PBE+D3(BJ) gives a free-standing 2D crystal of NbMoSe₄ (space group Pmma) (3-layer) a work function of 5.5 eV.
PBEsol predicts that the PdNiGe(100) surface (space group Pmn2₁) (7.8 Å thick layer) has a work function of 4.9 eV.
PBE gives the (010) surface of TiNbSi4 (space group Amm2) (5.3 Å film) a work function of 4.7 eV.
r2SCAN gives the MoRu₃(0001) surface (space group P6₃/mmc) (4.3 Å thick layer) a work function of 4.9 eV.